Simulation summary

SnSi3 in P-4m2 | PBEsol+SOC | softest optical mode frequency at q = 0 (negative if unstable) 87.24 1/cm
cubic lithium tantalum osmium silicide (LiTaOsSi) in F$\bar{4}$3m, #216 | PET-OMat-S (machine-learned potential) (remark: without LO-TO splitting) | maximum zone-center phonon frequency (no LO-TO splitting) 447 1/cm
rhombohedral potassium gadolinium telluride (KGdTe$_2$) in R$\bar{3}$m, #166, +0.8% uniaxial strain along [0001] | DFT (r2SCAN) (remark: without LO-TO splitting) | maximum zone-center phonon frequency (no LO-TO splitting) 147 1/cm
monoclinic RhPt$_5$ intermetallic in C2/m, #12, +3.6% uniaxial strain along [100] | DFT (r2SCAN) | V/N 15.2 Å^3/atom
tetragonal barium platinum zinc nitride (Ba$_2$PtZnN) in P4/mmm, #123 | DFT (PBEsol) | ρ 7.320 g/cc | avg. NN distance r$_{NN}$ 2.592 Å | a 5.726 Å | c-axis lattice parameter 3.799 Å | mean bond length between the Pt site and its 2 nearest neighbours 1.899 Å
rhombohedral GaAl$_4$Sb$_2$As$_3$ in R3m, #160 | DFT (r2SCAN) | formation energy -0.42 eV per atom
tetragonal AgZnPO$_4$ in I$\bar{4}$, #82 | DFT (PBEsol) | formation energy -1.66 eV per atom
monoclinic Ca$_2$N$_2$F in C2/c, #15, -2% biaxial strain in the (001) plane | DFT (PBEsol) | softest optical mode frequency at q = 0 (negative if unstable) 141.0 1/cm
tetragonal ordered InP$_{0.8}$As$_{0.2}$ in I$\bar{4}$m2, #119 | DFT (PBEsol) (remark: without LO-TO splitting) | maximum zone-center phonon frequency (no LO-TO splitting) 324 1/cm
α-CuGaO$_2$ | r²SCAN+D3(BJ)-ATM | formation energy -1.52 eV per atom
monoclinic MoO$_2$I$_2$ in C2/c, #15, at 6 GPa | DFT (r2SCAN) | calculated E$_g$ 0.00 eV
monoclinic Be$_2$Zn$_2$Te$_3$Se in C2, #5 | hybrid DFT (HSE06) | V/N 24.0 Å^3/atom
orthorhombic barium indium gallium germanide (BaInGa$_2$Ge) in Imm2, #44 | WC | DOS near E$_F$ (about ±0.2 eV) 0.329 states/eV per atom
rhombohedral FeCN$_2$ in R$\bar{3}$m, #166, on the lattice of MnCN2 | PBEsol+DMFT | maximum PM-phase persistent d-shell moment 3.809 μB | largest instantaneous d-shell magnetic moment 3.836 μB
rhombohedral Sc$_2$Co$_3$Ga intermetallic in R$\bar{3}$m, #166, at 5 GPa | HSE03 | V/N 13.4 Å^3/atom
tetragonal cesium rubidium cadmium phosphide (CsRbCd$_2$P$_2$) in P4mm, #99 | PBEsol0+SOC | elastic stiffness coefficient c$_{33}$ 28.79 GPa | elastic stiffness coefficient c$_{44}$ 11.82 GPa | Poisson's ratio (Hill) 0.230 | polycrystalline longitudinal sound velocity 3.099 km/s | shear sound speed (polycrystalline) 1.835 km/s | Debye temperature from elastic constants 199.9 K
tetragonal Sc$_6$Cu$_4$AlIn intermetallic in I4/mmm, #139 | DFT (r2SCAN) | softest optical mode frequency at q = 0 (negative if unstable) 28.29 1/cm
rhombohedral gallium zinc germanide (GaZn$_2$Ge) in R3m, #160 | DFT (PBEsol) | DOS near E$_F$ (about ±0.2 eV) 0.357 states/eV per atom | average Fermi velocity 11.31 10⁵ m/s | elastic stiffness coefficient c$_{11}$ 81.86 GPa | elastic stiffness coefficient c$_{12}$ 63.51 GPa | elastic stiffness coefficient c$_{13}$ 57.71 GPa | elastic stiffness coefficient c$_{33}$ 82.87 GPa
trigonal hafnium niobium platinum sulfide (HfNbPtS$_6$) in P3m1, #156 | DFT-LDA | formation energy -1.11 eV per atom
orthorhombic ordered Sn$_{0.375}$Ge$_{0.375}$Si$_{0.25}$ in Pmm2, #25 | DFT (r2SCAN) | V/N 26.5 Å^3/atom
orthorhombic ScRhZn$_2$Cd$_2$ intermetallic in Imm2, #44 | DFT (r2SCAN) | formation energy -0.28 eV per atom
trigonal Sn$_4$Ge$_7$Si in P3m1, #156, -1% biaxial strain in the (0001) plane | MACE-MPA-0 (machine-learned potential) | V/N 26.5 Å^3/atom
A15 Mo$_3$Ir, -2% uniaxial strain along [111] | PET-OMat-S (machine-learned potential) | softest optical mode frequency at q = 0 (negative if unstable) 17.80 1/cm
tetragonal scandium selenide (Sc$_2$Se) in P4/nmm, #129 | MACE-MPA-0 (machine-learned potential) | formation energy -1.05 eV per atom
trigonal Sn$_3$SSe$_2$Te$_3$ in P3m1, #156, on the lattice of Pt3SSe2Te3 | HSEsol+SOC (remark: doubtful) | DOS near E$_F$ (about ±0.2 eV) 0.320 states/eV per atom
La2Ni2Sn in Immm, on the lattice of La2Pd2Sn | hybrid DFT (HSE06) | calculated E$_g$ 0.00 eV
Al4PAs3 in R3m, at 6 GPa | LC-ωPBE | calculated E$_g$ 6.86 eV
monoclinic Ga$_2$Si$_2$O$_7$ in C2/m, #12 | DFT (PBEsol) | mean electronic dielectric constant ε$_∞$ 3.463 | zero-frequency electronic refractive index (directional average) 1.861
tetragonal GeS$_2$ in I4$_1$/amd, #141 | hybrid DFT (HSE06) | calculated E$_g$ 1.61 eV [expt.: GeS2 (phase not stated): band gap 3.4 eV]
tetragonal copper thallium gallium selenide (Cu$_2$TlGaSe$_4$) in I$\bar{4}$2m, #121 | hybrid DFT (HSE06) | calculated E$_g$ 0.29 eV
monoclinic MgCd$_3$Te$_2$SSe in Pm, #6 | DFT (PBEsol) (remark: doubtful) | mean electronic dielectric constant ε$_∞$ 7.081 | zero-frequency electronic refractive index (directional average) 2.661
SrCu2Al in C2/m | r²SCAN+D3(BJ)-ATM | V/N 20.8 Å^3/atom